Task: estimate the DFT-PBEsol result for the band of the C-H stretch of CH bonded to two C, Ir and Ru (one mode per cell) at the reacting site after the step Ru(EtCp)2 → C14H17Ru* + H* (Ru(EtCp)2 dissociates at a C-H bond of an ethyl's CH3) on pristine Ir(111) slab (1.0 nm² supercell) (remark: not checked against measurements; the product may have lower forms).
Answer: surface-normal component of the infrared intensity per cell 6.2 km/mol

Task: estimate the r2SCAN+rVV10 result for the band of the Sn-H stretch of SnH3 bonded to Si (the lower in wavenumber of 2 such; one mode per cell) at the reacting site after the step SnH4(g) → SnH3* + H* (at the two atoms of one dimer (bare Si and bare Si)) on clean Si(001)-2×1 (2.4 nm² cell) (remark: not checked against measurements; the product may have lower forms).
Answer: surface-normal component of the infrared intensity per cell 0.2 km/mol

Q: What does DFT-PBEsol give for the band of the umbrella of CH3 bonded to Si (3 modes per cell) at the reacting site after the step O-H* + SiMe3(NMe2) → O-SiMe3* + HNMe2 on hydroxylated monoclinic ZrO2(001), with 7.5 bridging OH per nm² (1.1 nm² cell) (remark: such values missed their lab check in r2SCAN+rVV10; the product may have lower forms)?
A: The intensity-weighted band centre (harmonic) is 1198 1/cm.

Task: estimate the harmonic transition-state theory on RPBE//rev-vdW-DF2 result for Al(CH3)2Cl* → Al(CH3)Cl* + CH3* on the Al/Rh-terminated RhAl(110) surface with 15.8 preadsorbed Al atoms/nm² (1.01 nm² surface supercell) (remark: the surface itself rearranges; may be too fast, as any rise to the separated fragments isn't counted).
Answer: log10(k1/s⁻¹), forward step, T = 200 °C 12.5, log10(k1/s⁻¹), forward step, T = 300 °C 12.5, log10(k1/s⁻¹), forward step, T = 400 °C 12.6 and base-10 logarithm of the reactive sticking coefficient at 300 °C -1.3

Q: What does harmonic transition-state theory on r2SCAN+rVV10//rev-vdW-DF2 give for the reaction Ru(dmbd)(CO)2* → Ru(dmbd)(CO)* + CO* on Ru(10-15) (dmbd: 2,3-dimethylbutadiene) (remark: the same calculation in rev-vdW-DF2 missed its lab check on barriers; a bond is so stretched that an adsorbate may be little more than its pieces; the path may not begin at the reactant's pose; no saddle, as the path falls straight to the products)?
A: The log10(k1/s⁻¹), forward step, T = 200 °C is 12.4, the log10(k1/s⁻¹), forward step, T = 300 °C is 12.5 and the log10(k1/s⁻¹), forward step, T = 400 °C is 12.6.

Task: estimate the LDA on rescaled PBEsol geometries result for the open [11-2] step on the (111) surface of nickel disilicide (CaF₂ structure, non-reconstructed, from vicinal (597) with monolayer steps separated by 13.3 Å terraces, complete Si–Ni–Si sandwich on top, step-edge termination with the third lowest PBEsol energy midway between the Si-rich and Ni-rich limits, fewest neighbors on Ni (4), 1 fewer Si per edge repeat than bulk and terraces account for) (remark: the same calculation in r2SCAN+rVV10 missed its lab check).
Answer: step energy per repeat unit at the midpoint of the pure-element chemical potential limits 1467 meV, formation energy per unit length of step edge (chemical potentials centered between the pure-element bounds) 223.3 meV/Å, step formation energy per period in the Ni-rich limit (μ_Ni of pure Ni) 1122 meV and step formation energy per period in the Si-rich limit (μ_Si of pure Si) 1812 meV

Q: What does LAK on r2SCAN geometries give for an O atom (bonded to 2 In and 2 Zn; 3.80 Å from the defect) at interstitial H (charge +1; as a hydroxyl; nearest metals Zn at 2.4 Å, Zn at 2.4 Å, In at 2.5 Å, In at 2.6 Å and In at 2.7 Å) in amorphous oxide with a metal composition of In:Ga:Zn = 2:1:3 (remark: such values missed their lab check; a learned potential made the glass)?
A: The NQCC C_Q for ¹⁷O is 1.97 MHz.

Q: What does DFT (r2SCAN) give for an O atom (bonded to 2 In, 1 Ga and 1 Zn; 3.01 Å from the defect) at an O vacancy holding one H (charge -1; as H on metal; the missing O was bonded to 2 In and 1 Ga; nearest metals Ga at 1.7 Å, In at 1.8 Å, In at 2.2 Å, Ga at 3.1 Å and Ga at 3.4 Å) in amorphous In-Ga-Zn oxide (In:Ga:Zn = 3:2:1) (remark: not checked against measurements; a learned potential made the glass; it may ionize in a larger cell; metals trap two of the electrons, and in HSE06 such forms are almost never as stable as charge +1; without the cell's charged background, about 0.2 eV higher per unit of positive charge; with the core hole its sign may differ)?
A: The O 1s BE shift (initial state only) vs. mean O BE of the defect-free film is 0.32 eV and the ΔEB(O 1s, initial state) with respect to the same site in the defect-free cell is 0.00 eV.

Q: What does hybrid DFT (HSE06) give for a B–H defect pair (B_Ga–H_i) in zinc-blende gallium(III) arsenide in F-43m (charge 0, spin 1/2, about C3v symmetry, nucleus: Ga with 4 As at 2.43 to 2.45 Å, 2.43 Å from the atom with the most spin, mean of 3 alike) (remark: the isotropic part lacks core polarization)?
A: The isotropic hf interaction constant a of ⁶⁹Ga is -54.6 MHz and the ⁶⁹Ga anisotropic hyperfine parameter b (A∥ = a + 2b) is 0.49 MHz.

Task: estimate the DD-PBE0 on HSE06 geometries result for Ge on La's site in hexagonal La2O3 in P-3m1 (charge -2, spin 1/2, about C1 symmetry, nucleus: La with 7 O at 2.33 to 3.15 Å, 3.71 Å from the atom with the most spin) (remark: this charge is never the stable one).
Answer: atomic spin population (Voronoi partitioning) 0.037 electrons

Task: estimate the optB88-vdW//rev-vdW-DF2 result for the reaction NiCp(NO)* → Ni(cyclo[CCHCHCHCH])(NO)* + H* on Ni-terminated δ-Ni2Si(100) (axes b < a < c) precovered with 15.3 Si per nm² (1.05 nm² surface supercell) (remark: the same calculation in rev-vdW-DF2 missed its lab check on clean surfaces' barriers; a lower path, on which other bonds change too, may exist; it binds differently on the clean surface).
Answer: coverage-induced shift of the transition-state energy from its clean-surface value, both relative to the gas phase 1.33 eV

Q: What does hybrid DFT (HSE06) give for a Sn–vacancy defect pair (Sn_Ga–Va_Ga) in beta-gallium(III) oxide (charge -1, spin 1/2, on the Ga site with 4 O at a mean 1.84 Å and the Ga site with 4 O at a mean 1.84 Å, about Cs symmetry, nucleus: Ga with 6 O at 1.93 to 2.11 Å, 1.99 Å from the atom with the most spin, mean of 2 alike) (remark: this charge is never the stable one; the isotropic part lacks core polarization)?
A: The isotropic hf interaction constant a of ⁶⁹Ga is -83.7 MHz and the ⁶⁹Ga anisotropic hyperfine parameter b (A∥ = a + 2b) is -0.75 MHz.

Q: What does r2SCAN on r2SCAN+rVV10 geometries give for a Cl atom (bonded to Mo) of intact adsorbed MoCl5 on amorphous Al2O3 surface at a coverage of 7.2 OH per nm² (adsorbed at a surface density of 0.90 × 10¹⁴ per cm²) (remark: one small patch, and a learned potential made the glass; the surface is metastable, as it has a lower form)?
A: The initial-state Bader charge of Cl (no core hole) is -0.37 e.

Task: estimate the HISS result for a Zn-for-Si substitution in 4H-silicon carbide in P63mc (h configuration on the Si sublattice, M(q = +1) = 3 μ_B, M(q = 0) = 2 μ_B) (remark: the spin is unsure; such values missed their lab check).
Answer: structural relaxation energy of the q = +1 state from the atomic positions of the q = 0 state 0.40 eV, Huang–Rhys factor S for relaxation in charge state +1 from the geometry of charge state 0 8.2, energy of the effective phonon mode at charge +1, 1D configuration coordinate for the +1/0 transition 42 meV, structural relaxation energy of the q = 0 state from the atomic positions of the q = +1 state 0.42 eV, Huang–Rhys factor S for relaxation in charge state 0 from the geometry of charge state +1 8.0 and energy of the effective phonon mode at charge 0, 1D configuration coordinate for the +1/0 transition 46 meV

Q: What does DFT (r2SCAN) give for a dangling bond on an As atom back-bonded to two Ga atoms close to the As-terminated GaAs(001)/Al2O3 interface (0.7 Å into the GaAs from interface 1, the upper As-terminated (001) face of GaAs against Al2O3, total charge +1, reaction: As-H → bare As + H in a nearby bond) (remark: one path at one site in one model; a route with other bond changes is lower; the bonds that change differ from those named; only H's modes are counted; not checked against measurements)?
A: The ΔZPE of the forward barrier for H is -0.108 eV, the ZPE correction to Ea,fwd with D in place of H is -0.076 eV, the change in reverse barrier height due to zero-point energy, H case is -0.092 eV, the zero-point energy correction to the reverse barrier for deuterium is -0.065 eV, the change in reaction energy due to zero-point energy, for hydrogen is -0.016 eV and the ZPE(final state) − ZPE(initial state), D isotope is -0.011 eV.

Q: What does TASK give for Al2O3/GaN(0001) with Zn_Ga near the interface (3.4 Å from the Al2O3/Ga-face GaN(0001) interface (interface 1), on the GaN side) (remark: one site in one model; the same calculation in HSE06 missed its lab check)?
A: The energy of the 0/-1 transition level relative to the valence-band edge of GaN is 0.15 eV.